* monoclinic MoVTaP3 (Cm): r2SCAN electronic density of states near the Fermi level (within about 0.2 eV) 0.444 states/eV per atom, orientationally averaged unscreened plasma frequency 3.281 eV, direction-averaged ρλ 17.97 10⁻¹⁶ Ω m²